| formula | system | method | remark | shortest In-In distance within the cluster [Å] | shortest distance to a surface P atom [Å] | net Bader charge on the cluster [e] | net Hirshfeld spin moment on the cluster [μB] | adhesion energy against the free cluster frozen in this shape (positive if bound) [eV] |
|---|---|---|---|---|---|---|---|---|
| a 5-atom In cluster on bare InP(110) | lowest flat-lying form | r²SCAN+rVV10 | the flat form isn't level | 2.86 | 2.68 | 1.29 | 0.5 | 6.52 |